formula & symmetry & case & experimental value & theory & remark & result \\
\hline
ZrSiSe & P4/nmm & - & bulk modulus 80 GPa (tetragonal P4/nmm, 298 K, Birch-Murnaghan fit, B0' = 16, high-pressure synchrotron XRD) & DFT (PBEsol) & - & compression modulus 118 GPa \\
ZnCo2S3 & I-4m2 & - & - & r2SCAN+rVV10 & - & calculated bandgap energy 0.91 eV \\
Zr8C3N4 & C2/m & - & - & r2SCAN, for the best-conducting or the mean polarisation & above a zero of ε1 at 2.57 eV that is too damped to count & lowest plasmon energy ħω_p (highest-conductivity or averaged polarization) 17.30 eV \\
Ag2ZnSiTe4 & I-4 & temperature: 300, bands: hse06, carriers: electrons, doping: 19 & - & perturbation theory (r2SCAN) & - & electronic dielectric constant supplied to AMSET 9.2 \\
Mg6BeB2 & P31m & (0001)-oriented surface & - & DFT (PBEsol) & - & γ_surf 0.72 J/m^2 \\
Ta2WOs & Fm-3m & - & - & r2SCAN meta-GGA & - & calculated density 18.76 g cm⁻³; energy relative to competing phases -38 meV atom⁻¹; crystal binding energy relative to isolated atoms 8.31 eV atom⁻¹; electronic density of states at the Fermi level N(EF) 0.23 per eV per atom \\
Cu3Au3Ta2Te8 & R3m & temperature: 300 & - & Boltzmann equation in r2SCAN & - & Tr(κL)/3 at 300 K from DFT (r2SCAN) and the Boltzmann transport equation 1.84 W m-1 K-1; 300 K lattice thermal conductivity (LTC) in the lowest-κ direction from r2SCAN Boltzmann transport calculations 1.84 W m-1 K-1; κL,max/κL,min at 300 K (r2SCAN, BTE) 1.00; ⟨Γ/ω⟩ (phonon BTE, r2SCAN, 300 K) 2.77 %; proportion of κL due to wave-like phonon tunnelling at 300 K (Boltzmann equation, r2SCAN) 2.73 % \\
CsZnInAs2 & Pnma & wavelength: 850, thickness: 1500, diameter: 30, bias: 3, gap: HSE06, bands: hse06 & - & HSE06, with r2SCAN's spin-orbit correction & - & calculated band gap energy Eg of the photodiode material 0.72 eV \\
LiNbO3-type FeScO3 & - & - & - & r2SCAN+U & - & wavenumber of the lowest optical phonon at the Γ point 187 cm⁻¹ \\
monoclinic HfO2 & P21/c & - & HfO2 (phase not stated): electronic permittivity 4 (from refractive index squared) & r2SCAN meta-GGA & - & high-frequency dielectric constant ε∞ (r2SCAN) 4.54 \\
GeICl & Pnma & - & - & rev-vdW-DF2 & - & calculated density 4.32 g cm⁻³; energy relative to competing phases 15 meV atom⁻¹ \\
Ta2O3F3 & Pmmn & - & - & r2SCAN meta-GGA & - & V/N 15.5 Å3/atom \\